Computed values

* CH₂CH₂OH on Ru(0001) precovered with C5HF6O2 (hfac) at 1.3 per nm², 1.59 nm² cell, hfac: hexafluoroacetylacetonate: r2SCAN+rVV10//rev-vdW-DF2 (remark: the same calculation in rev-vdW-DF2 missed its lab check on clean surfaces; the clean surface's cell may differ in width) ΔΔE_ads vs. clean surface (positive = weaker binding) -0.36 eV
* CH3OH adsorbed on Rh(111) precovered with 2.5 Me-amd per nm², 1.57 nm² cell, Me-amd: N,N'-dimethylacetamidinate: rev-vdW-DF2 (remark: this method missed its lab check on clean surfaces; the clean surface's cell may differ in width; it binds differently on the clean surface) ΔΔE_ads vs. clean surface (positive = weaker binding) -0.08 eV